First-principles data

BiFeBa2O6 (space group Fm-3m), (1 1 0) surface plane, t_film = 8.7 Å
functional: DFT (PBEsol)
remark: not the ground state
magnetic moment per atom: 0.37 μB per atom

ZnCuBa2 (space group R3m), (11-20) surface plane, t_film = 4.5 Å
functional: vdW-DF
average DOS within approximately ±0.2 eV of the Fermi level: 0.606 states/eV per atom

AuPd2Hf (space group P4/mmm)
functional: DFT (PBEsol)
average DOS within approximately ±0.4 eV of the Fermi level: 0.334 states/eV per atom

InPdCa4 (space group C2/c), (0 0 1) surface plane, t_film = 11.2 Å
functional: r2SCAN+rVV10
average DOS within approximately ±0.2 eV of the Fermi level: 0.556 states/eV per atom

Ga2ZrHf (space group I4_1md), (1 1 0) surface plane, t_film = 5.4 Å
functional: TM
average DOS within approximately ±0.2 eV of the Fermi level: 0.788 states/eV per atom

CdHg4Zn3Te8 (space group Cmm2), neutral Zn-on-Hg antisite (site 1 of 3), 32-atom cell, from the pure elements
functional: hybrid DFT (HSE06)
remark: doubtful: it includes the strain energy of another functional's geometry
E_form: -0.63 eV

CrW3B4 (space group Imm2), (1 0 0) surface plane, t_film = 6.1 Å
functional: DFT (r2SCAN)
nearest-neighbor distance averaged over all atoms: 2.025 Å
extent of the slab's atomic coordinates along the surface normal: 4.682 Å
closest atom–atom distance: 1.788 Å

SnAg2Se3 (space group Cmc2_1)
functional: DFT (r2SCAN)
computed lowest direct bandgap: 0.200 eV

Bi2Te3, Br_Te center (site 2 of 3) in a sheet, 1-in-18 replacement
functional: DFT (r2SCAN)
computed widest gap in the density of states around EF: 1.249 eV
computed highest occupied to lowest unoccupied eigenvalue gap: 0.000 eV

Si6C5Ge (space group Pm), B_C center (site 3 of 5), 1-in-10 replacement
functional: SG4
remark: doubtful: it includes the strain energy of another functional's geometry
ΔE_sub: 0.34 eV

ZrCu2SSeTe (space group P-1)
functional: TM
computed widest gap in the density of states around EF: 0.211 eV
computed highest occupied to lowest unoccupied eigenvalue gap: 0.211 eV

AsS2, neutral V_S center (next to 2 As) in a sheet, supercell size: 30 atoms
functional: HISS
computed widest gap in the density of states around EF: 2.855 eV
computed highest occupied to lowest unoccupied eigenvalue gap: 2.855 eV

Mg2Sn2P3As (space group C2), Si substituting for P (site 1 of 2), 1 in 12
functional: HISS
computed highest occupied to lowest unoccupied eigenvalue gap: 0.936 eV
total magnetization of the cell: 1 μ_B
maximum local spin moment: 0.373 μ_B

Zn2HgSTe2 (space group P3m1), neutral V_Te center (next to 3 Hg and 1 Zn), 24-atom simulation cell, with respect to the elemental phases
functional: r2SCAN+D3(BJ)-ATM+SOC
remark: doubtful: it includes the strain energy of another functional's geometry
E_form: 1.26 eV

InPt2SrSb (space group P2_1/m)
functional: HSE12s+SOC
computed Eg: 0.00 eV

MnV10 (space group C2/m), (1 0 0) surface plane, t_film = 20.6 Å
functional: hybrid DFT (HSE06)
average DOS within approximately ±0.2 eV of the Fermi level: 1.010 states/eV per atom

RuBiSb (space group P21/c), (010) surface, 13.6 Å film
functional: hybrid DFT (HSE06)
computed lowest direct bandgap: 0.356 eV

Cu3V4YO12 (space group Im-3)
functional: BEEF-vdW
average DOS within approximately ±0.4 eV of the Fermi level: 0.393 states/eV per atom
spin polarization near EF: 68.74 %
maximum local spin moment: 0.835 μ_B

wurtzite InN (space group P63mc), Re substituting for In, 1 in 24
functional: DFT (r2SCAN)
cell length a: 3.547 Å
unit cell dimension c: 5.742 Å
mean dopant–neighbour distance over the 4 closest atoms: 1.929 Å
per-atom volume change ΔV/V0: 0.345 %

Cd3PbSe2Te2 (space group Cm)
functional: DD-RSH-CAM
computed widest gap in the density of states around EF: 1.722 eV
computed highest occupied to lowest unoccupied eigenvalue gap: 1.722 eV

Ag4TeO4S (space group P213)
functional: hybrid DFT (HSE06)
computed widest gap in the density of states around EF: 1.819 eV
computed highest occupied to lowest unoccupied eigenvalue gap: 1.819 eV

InGa2B2Sb5 (space group R3m)
functional: optPBE-vdW
average DOS within approximately ±0.2 eV of the Fermi level: 0.103 states/eV per atom

RuMo5Nb6 (space group Immm), (0 0 1) surface plane, t_film = 6.8 Å
functional: HISS
average DOS within approximately ±0.2 eV of the Fermi level: 0.833 states/eV per atom

In2SrBa2P4 (space group C2/m)
functional: hybrid DFT (HSE06)
cell volume per atom: 28.2 Å³/atom